Computed values

compound; case; theory; remark; Arrhenius Ea of the reaction from the adsorbed state at 250 °C [eV]; log10(k/s⁻¹) from the adsorbed state at 250 °C; log10(k_rev/s⁻¹) at 250 °C; decadic logarithm of the reaction probability per incident molecule at 250 °C
amorphous SiO2 with 4.1 OH per nm²; "reaction O-H* + Hf(NMe2)4 → O-Hf(NMe2)3* + HNMe2 (Hf(NMe2)4 = tetrakis(dimethylamido)hafnium) at a full inhibitor layer of 1,3-dimethylimidazol-2-ylidene (bound by IMe + H* → C5H9N2*; 0.7 per nm²), 1.45 nm² cell, gas at 10 Pa"; transition-state theory on optB88-vdW//r2SCAN+rVV10; "not checked against measurements; from a constrained structure, not a true saddle; one patch of a glass that a learned potential made; the slab has a lower form; with estimated vibrations"; 0.53; 8.0; -0.4; -1.3